Computed values

Within LDA, TiCoNiZn in F-43m, no. 216 is found to have a DOS within ~0.4 eV of E_F of 0.763 states/eV per atom.